Calculated properties

Within HSE, a vacancy–W defect pair (VZn–WIn) in InGaZnO4 in P2/m, monoclinic (Ga and Zn ordered in rows, charge +2, spin 1/2, on the In site with 6 O at a mean 2.19 Å, about C1 symmetry, nucleus: W with 7 O at 1.80 to 2.38 Å, part of the defect, 4.26 Å from the atom with the most spin) (remark: transition-metal guests' couplings missed their lab check; not fully relaxed; the PAW potential made test molecules' isotropic parts too large; the isotropic part lacks core polarization; in a test radical the isotropic part was over 25% off the all-electron value) is found to have a ¹⁸³W hyperfine tensor principal value of smallest magnitude of -0.02 MHz, a ¹⁸³W hyperfine tensor principal value of intermediate magnitude of -0.06 MHz and a largest-magnitude principal value of the ¹⁸³W hyperfine tensor of -0.18 MHz.